{"compound": "BaPd2PAs", "space_group": "P4mm", "method": "revPBE", "theoretical E_g [eV]": 0.00}
{"compound": "La2MnFeO6", "space_group": "R-3", "method": "DFT (PBE)", "theoretical E_g [eV]": 0.00}
{"compound": "K6NbVSe8", "space_group": "R3", "method": "DFT (PBEsol)", "theoretical E_g [eV]": 1.28}
{"compound": "Ba2TiSnO6", "space_group": "Pmm2", "system": "+1% biaxial strain in the (001) plane", "method": "DFT (PBE)", "theoretical E_g [eV]": 1.65}